First-principles data

Q: What does r2SCAN ΔSCF on r2SCAN+rVV10 geometries give for a C atom (in C3H7ClSi; bonded to 3 H and C) of the adsorbed product of the step O-H* + O-Si(nPr)Cl2* → (O)2Si(nPr)Cl* + HCl (earlier: Si(nPr)Cl3 binds at O-H and loses Cl as HCl) on a-SiO2 with OH coverage of 4.1 nm⁻² (coverage 0.69 per nm²) (remark: not checked against measurements; one small patch, and a learned potential made the glass; the surface is metastable, as it has a lower form; the product may have lower forms)?
A: The core-level C 1s binding-energy shift (relative to C bonded to 3 H and C in gaseous Si(nPr)Cl3) is -0.43 eV, the initial-state part of the C 1s shift (relative to C bonded to 3 H and C in gaseous Si(nPr)Cl3) is 0.02 eV and the final-state (screening) part of the C 1s shift (relative to C bonded to 3 H and C in gaseous Si(nPr)Cl3) is -0.45 eV.

Task: estimate the r2SCAN ΔSCF on r2SCAN+rVV10 geometries result for a C atom (bonded to 3 H and Si; one of 3 alike) of intact adsorbed SiMe3Cl on uncovered (110) face of tungsten (coverage 0.88 per nm²) (remark: not checked against measurements; at best metastable, as a reacted form is lower).
Answer: C 1s core-electron binding energy shift (ΔCEBE) from C attached to 3 H and one Si in an isolated Si(CH3)3Cl molecule after adding the work function of the surface without adsorbate -0.85 eV, initial-state part of the C 1s shift (relative to C bonded to 3 H and Si in gaseous SiMe3Cl, after adding the adsorbate-free surface's work function) 1.24 eV and final-state (screening) part of the C 1s shift (relative to C bonded to 3 H and Si in gaseous SiMe3Cl, after adding the adsorbate-free surface's work function) -2.09 eV